According to DFT (r2SCAN), a neutral O interstitial in RaCoTeO6 in P312 (27-atom cell, from the pure elements) has a formation energy E_f of 2.10 eV.